Within HSE, Hf3Si2 (space group P4/mbm) is found to have a theoretical energy gap of 0.00 eV. Within HSE, RbZn₂Cl₅ (space group C2) is found to have a theoretical energy gap of 5.67 eV. Within HSE, Ca₂GeF₈ (space group C2/m) is found to have a theoretical energy gap of 7.88 eV. Within HSE06+D3(BJ), CdSn₂O₃ (space group P4mm) is found to have a theoretical energy gap of 0.62 eV.